Simulation summary

At the PBEsol level, CNb₂O [Imm2] shows a lattice parameter a of 2.923 Å, a lattice parameter b of 2.936 Å and a cell parameter along the c axis of 10.30 Å.
At the PBEsol level, a (110)-oriented film of AuMg (about 9 Å thick) shows a lattice parameter a of 3.261 Å, a lattice parameter b of 4.611 Å, an average nearest-neighbor distance ⟨dNN⟩ of 2.794 Å and a thickness t measured between outermost atomic centres of 7.102 Å.